formula & symmetry & method & formation energy [eV per atom] \\
\hline
BaLa2F8 & C2/m & r2SCAN & -4.3 \\
C10H21NO3 & P21 & r2SCAN+rVV10 & -0.3 \\